Computed values

| crystal | space group | functional | result |
|---|---|---|---|
| tetragonal Zn2Pt3Mo | P4/mmm, tetragonal | DFT (r2SCAN) | mean Bader charge (Mo) 0.93 e; mean Bader charge (Pt) -0.72 e; mean Bader charge (Zn) 0.61 e |
| rhombohedral Sn4BiAc3O14 | R-3m, rhombohedral | r²SCAN shifted to the HSE06 gap | refractive index at long wavelengths 2.04; electronic permittivity 4.18; refractive index at 589 nm 2.09; birefringence at long wavelengths 0.024; birefringence at 589 nm 0.031; Abbe number 31 |
| orthorhombic WSc3O7 | C222_1, orthorhombic | r²SCAN+U | field gradient Vzz (W) -20.3 ×10²¹ V/m²; field gradient's asymmetry (W) 0.24 |
| monoclinic Pu2LaO6 | Cm, monoclinic | r²SCAN+U | magnetisation 0.66 T |